Ge7C (P-43m) | DFT (LDA) | Vickers hardness (empirical estimate) 9.152 GPa | longitudinal speed of sound in a polycrystal 5.444 km/s | transverse speed of sound in a polycrystal 3.253 km/s | elastic Debye temperature 402.6 K
Sn2SiN4 (Imma, no. 74) | DFT-PBEsol | Vickers hardness (empirical estimate) 18.25 GPa | longitudinal speed of sound in a polycrystal 7.428 km/s | transverse speed of sound in a polycrystal 4.266 km/s | elastic Debye temperature 625.2 K
Al2GaB3N6 (P31m) | DFT-PBEsol | Vickers hardness (empirical estimate) 21.44 GPa | longitudinal speed of sound in a polycrystal 10.49 km/s | transverse speed of sound in a polycrystal 5.961 km/s | elastic Debye temperature 973.9 K
B4AsP3 (P-43m, no. 215) | DFT-r2SCAN | Vickers hardness (empirical estimate) 24.82 GPa | longitudinal speed of sound in a polycrystal 10.29 km/s | transverse speed of sound in a polycrystal 6.744 km/s | elastic Debye temperature 957.5 K
GaAl3AsPSb2 (Cm, no. 8) | DFT-PBEsol | Vickers hardness (empirical estimate) 5.302 GPa | longitudinal speed of sound in a polycrystal 5.161 km/s | transverse speed of sound in a polycrystal 2.913 km/s | elastic Debye temperature 329.5 K
AlGa2B3N6 (P31m, no. 157) | DFT-PBEsol | Vickers hardness (empirical estimate) 21.28 GPa | longitudinal speed of sound in a polycrystal 9.688 km/s | transverse speed of sound in a polycrystal 5.508 km/s | elastic Debye temperature 895.8 K
Al5GaSi6P6 (Cm, no. 8) | DFT-PBEsol | Vickers hardness (empirical estimate) 7.557 GPa | longitudinal speed of sound in a polycrystal 7.794 km/s | transverse speed of sound in a polycrystal 4.443 km/s | elastic Debye temperature 538.6 K
InGaAl4P2Sb4 (Cm) | DFT-PBEsol | Vickers hardness (empirical estimate) 4.827 GPa | longitudinal speed of sound in a polycrystal 4.836 km/s | transverse speed of sound in a polycrystal 2.706 km/s | elastic Debye temperature 300.1 K